Computed values

DFT-LDA gives the point defect Va_Si[0] (10-fold site) in Ge2 Ni3 Si2 Zr1 (space group #6) (relative to the pure elements, supercell of 32 atoms) (remark: doubtful: it includes the strain energy of another functional's geometry) a formation energy E_f of 0.68 eV. DFT-LDA predicts that the Ag1 Mg2 Ni1(110) surface (space group #123) (film thickness 15.2 Å) has a density of states within about 0.2 eV of the Fermi energy of 0.493 states/eV per atom.